Calculated properties

HSE06 run on C9 Ru2 Ta16 (C2/m, no. 12), two solute atoms near each other (remark: doubtful: it includes the strain energy of another functional's geometry) finished: pair interaction energy E_int (negative values indicate attraction) = 0.234 eV
r²SCAN run on Mg6 P1 Se5 (Cm, no. 8), two solute atoms near each other (remark: doubtful) finished: pair interaction energy E_int (negative values indicate attraction) = -1.534 eV
MACE-MPA-0 (machine-learned potential) run on Co8 Mo3 Sc1 (P-1, no. 2), middle dopant pair finished: pair interaction energy E_int (negative values indicate attraction) = -0.508 eV
LDA run on Sr3Sn12P2Se13 (P1), far pair (remark: doubtful: it includes the strain energy of another functional's geometry) finished: pair interaction energy E_int (negative values indicate attraction) = 0.034 eV